First-principles data

[r²SCAN+U] CuLuO3 (Pnma, #62): shear modulus = 70 GPa, Young's modulus = 183 GPa
[DFT-r2SCAN] Cu2DyGa3 (P6/mmm, #191): shear modulus = 60 GPa, Young's modulus = 151 GPa
[r²SCAN+rVV10] GeKSb (R-3m, #166): shear modulus = 21 GPa, Young's modulus = 52 GPa
[r²SCAN+U] BaFMoO2 (P4/mmm, #123): shear modulus = 65 GPa, Young's modulus = 168 GPa